First-principles data

## MgSnN2 (I-42d), (110) surface, 3.4 Å film
HSE06 results
surface formation energy: 1.54 J m⁻²

## monoclinic AlSc5YN7 (#8)
SCAN+rVV10 results
calculated largest energy gap near the Fermi level: 0.557 eV
calculated energy of the lowest unoccupied state relative to the highest occupied state: 0.557 eV

## CaGeO3 (R-3), (11-20) surface, 10.3 Å film
PBEsol results
surface formation energy: 0.82 J m⁻²

## orthorhombic Cu2LaSi2 (#69)
HSE06 results
near-Fermi-level density of states (DOS, window half-width ≈ 0.4 eV): 0.220 states/eV per atom
Voigt–Reuss–Hill shear modulus: 76.12 GPa
Young's modulus E in the Hill approximation: 185.0 GPa
VRH Poisson's ratio: 0.215
polycrystalline longitudinal sound velocity: 5.798 km s⁻¹
transverse elastic wave velocity in the polycrystal: 3.493 km s⁻¹